[DFT (PBEsol)] Y3Ge2(101) slab [P4/mbm, No. 127], film thickness 7.3 Å: specific surface energy = 1.50 J/m²
[DFT (PBEsol)] Ge8S3SeTe4 [Cm, No. 8]: heat of formation = -0.16 eV/atom
[r2SCAN+D3(BJ)-ATM] Sn4S6SeTe [P3m1], Ta substituting for Sn (site 4 of 4), 1 in 16: ΔE_sub = -1.49 eV
[mBEEF] LiFeO3 [R-3], Mn substituting for Fe, 1 in 8: total magnetization of the cell = 1 μ_B, largest local magnetic moment (spin contribution) = 2.406 μ_B
[r2SCAN meta-GGA] UBi2 [P4/nmm], (001) surface, 8.8 Å film (remark: not the ground state; doubtful: it includes the strain energy of another functional's geometry): specific surface energy = 0.39 J/m²
[DFT-LDA] LaNiO6At [P312, No. 149], Zr replacing La, site fraction 1/6 (remark: doubtful: it includes the strain energy of another functional's geometry): ΔE_sub = 0.04 eV
[DFT-LDA] CaSiN2 [I-42d], (110) surface, 3.7 Å film: ionization potential (IP) = 4.26 eV
[r2SCAN meta-GGA] Mn2As (dimanganese arsenide), (110) slab, approximately 8 Å thick, with Cu on the outermost Mn sites: density of states N(E) averaged over approximately EF ± 0.2 eV = 0.465 states/eV per atom, spin polarisation near the Fermi level = 18.06 %, largest local magnetic moment (spin contribution) = 3.701 μ_B
[r2SCAN+D4] AgInGa4Te8 [C2, No. 5], As replacing Te (site 1 of 4), 12.5% As substitution: calculated largest spacing between adjacent energy levels near the Fermi level = 0.847 eV, calculated HOMO-LUMO gap = 0.000 eV
[r2SCAN meta-GGA] Hf5Zr3N2 [C2/c, No. 15], neutral missing Zr atom (13-fold site), supercell of 40 atoms: density of states N(E) averaged over approximately EF ± 0.4 eV = 0.836 states/eV per atom
[HSE06 hybrid DFT] MnCoNi6 [C2/m, No. 12], neutral O at an interstitial site, supercell of 32 atoms (remark: doubtful: the cells may be in different spin or electronic states, so their differences needn't come from the stated change): total magnetization of the cell = 42.85 μ_B
[HSE06 hybrid DFT] Nb4B2SnAs(11-20) slab [P-6m2, No. 187], film thickness 5.0 Å: vacuum work function = 3.99 eV
[PBE0-1/3] KNbO3 (potassium niobate) [P4mm, No. 99], Sb replacing Nb, 12.5% Sb substitution (remark: doubtful: the cells may differ in a second way, such as a distortion that only some of them made, so their differences needn't come from the stated change): calculated largest spacing between adjacent energy levels near the Fermi level = 5.247 eV, calculated HOMO-LUMO gap = 5.247 eV
[DFT (PBEsol)] TaW4Ir5(110) slab [P4/mmm, No. 123], film thickness 7.8 Å: density of states N(E) averaged over approximately EF ± 0.2 eV = 0.963 states/eV per atom
[HSE06 hybrid DFT] TaNb15 [Cmmm], neutral O interstitial, 32-atom cell, Nb-rich (remark: doubtful: it includes the strain energy of another functional's geometry): E_form = -4.45 eV
[mBEEF] SrMgPdSi2(100) slab [I-4m2, No. 119], film thickness 8.5 Å: vacuum work function = 3.57 eV
[MACE-MPA-0 (machine-learned potential)] Ta3AlC2 [P63/mmc, No. 194], vanadium replacing Ta (3-fold site), site fraction 1/24: ΔE_sub = 0.08 eV
[DFT (PBEsol)] AgCu9 [P4/mmm], (110) surface, 3.7 Å film (remark: doubtful): density of states N(E) averaged over approximately EF ± 0.2 eV = 0.244 states/eV per atom
[DFT (PBEsol)] BaCuSe2 [P4/nmm, No. 129] (remark: without LO-TO splitting): top zone-centre optical mode = 223 cm^-1
[DFT-LDA] Au2BrI [P42cm, No. 101] (remark: doubtful: it includes the strain energy of another functional's geometry): heat of formation = -0.22 eV/atom
[r2SCAN+D3(BJ)+SOC] Sc3Ru2In3 [P31m, No. 157], neutral antisite Ru on the Sc sublattice, supercell of 24 atoms: density of states N(E) averaged over approximately EF ± 0.4 eV = 0.690 states/eV per atom
[PET-MAD-S 1.6+D3(BJ) (machine-learned potential)] SnSSe [P3m1, No. 156], neutral antisite S on the Sn sublattice (site 3 of 4), supercell size: 36 atoms, reference: pure elements: E_form = 2.43 eV
[LMBJ] Mg2CdZn2O5 [C2, No. 5]: calculated largest spacing between adjacent energy levels near the Fermi level = 3.186 eV, calculated HOMO-LUMO gap = 3.186 eV
[GAM] SrMoF6 [R-3, No. 148], O replacing F, 4.17% O substitution: spin polarisation near the Fermi level = 100 %, total magnetization of the cell = 7 μ_B, largest local magnetic moment (spin contribution) = 1.774 μ_B
[HSE12s] Sc2HfIn3(101) slab [P4/mmm, No. 123], film thickness 6.1 Å (remark: doubtful: it includes the strain energy of another functional's geometry): specific surface energy = 1.36 J/m²
[MACE-MPA-0 (machine-learned potential)] NbRu2Al(110) slab [P4/mmm, No. 123], film thickness 8.7 Å: specific surface energy = 2.12 J/m²
[HSE06 hybrid DFT] InAlBP3 [Imm2], (010) surface, 9.2 Å film: calculated energy gap = 0.17 eV
[r2SCAN meta-GGA] Nb6Mo5Ge(001) slab [Immm, No. 71], film thickness 20.3 Å: vacuum work function = 4.76 eV
[v2-sregTM] D022 tantalum trialuminide, Nb replacing Ta, site fraction 1/9: density of states N(E) averaged over approximately EF ± 0.4 eV = 0.175 states/eV per atom
[PBEsol+U] CuPbF6 [P-1, No. 2], Au replacing Cu, site fraction 1/4: largest local magnetic moment (spin contribution) = 0.789 μ_B
[PET-OMat-S (machine-learned potential)] KNaZn2BiSb [Cm, No. 8]: atomic volume = 30.6 Å3/atom
[vdW-DF] Ge8Se5S3 [Cm, No. 8]: calculated energy gap = 0.45 eV